Calculated properties

DFT-r2SCAN gives an O atom (neighbours Zn at 1.99 Å (which has 3 O), Ga at 1.99 Å (5 O), Ga at 2.05 Å (5 O), In at 2.20 Å (6 O); 2.74 Å from the defect) at an O vacancy (charge 0; the missing O was bonded to 1 Ga and 2 Zn; nearest metals Ga at 1.5 Å, Zn at 1.7 Å, Zn at 1.9 Å, Ga at 2.7 Å and Ga at 2.7 Å) in amorphous InGaZnO4 (cooled at 270 K/ps) (remark: not checked against measurements; a learned potential made the glass; includes a lasting rearrangement of the glass; with the core hole its sign may differ) an initial-state O 1s binding-energy shift (relative to its element's mean in the defect-free film) of 0.62 eV and an initial-state O 1s binding-energy shift (relative to the same atom without the defect) of 1.16 eV.